{"formula": "MnPd2Ni", "sg": "Pmm2", "xc": "PBEsol", "volume [Å³ per atom]": 13.2}
{"formula": "MnCo", "sg": "P-6m2", "case": "-1.5% uniaxial strain along [0001]", "xc": "PET-MAD-S 1.6 (machine-learned potential)", "volume [Å³ per atom]": 10.1}